{"compound": "densified glassy SiO2", "system": "one H2O molecule, transition-state structure in the ring of 10 Si and 10 O forming one cell's limiting constriction, whose centre lies 2.01 Å from the nearest atom of the undistorted network, shortest contact 1.87 Å from guest H to host O", "method": "r2SCAN+rVV10", "remark": "the glass is a bond-switching model; a lower path may be missing", "harmonic wavenumber of the guest with the glass held still (highest mode) [cm-1]": 3780, "harmonic wavenumber of the guest with the glass held still (2nd highest mode) [cm-1]": 3580, "harmonic wavenumber of the guest with the glass held still (3rd highest mode) [cm-1]": 1610, "harmonic wavenumber of the guest with the glass held still (4th highest mode) [cm-1]": 830, "harmonic wavenumber of the guest with the glass held still (5th highest mode) [cm-1]": 640, "harmonic wavenumber of the guest with the glass held still (6th highest mode) [cm-1]": 360}
{"compound": "amorphous porous organosilicate (SiCOH) with a 2:3 molar ratio of methyl groups to silicon (Si27C18O45H54 structural model)", "system": "one Ne atom, single-cell bottleneck, center-to-nearest-atom distance 2.89 Å in the pristine glass, closest approach 2.94 Å between Ne and O, evaluated at the transition state", "method": "r2SCAN+rVV10", "remark": "the glass is a bond-switching model; a lower path may be missing", "harmonic wavenumber of the guest with the glass held still (highest mode) [cm-1]": 60}
{"compound": "Si40O40N18C10H14 model of amorphous SiOCN with 11 at.% hydrogen", "system": "one CH4 molecule, at one cell's bottleneck, in a ring of 9 Si, 2 C, 4 N and 3 O atoms, centred 1.66 Å from the nearest atom of the undisturbed glass, closest contact H to H 1.79 Å, at the transition state", "method": "r2SCAN+rVV10", "remark": "the glass is a bond-switching model", "harmonic wavenumber of the guest with the glass held still (13th highest mode) [cm-1]": 290, "harmonic wavenumber of the guest with the glass held still (14th highest mode) [cm-1]": 210}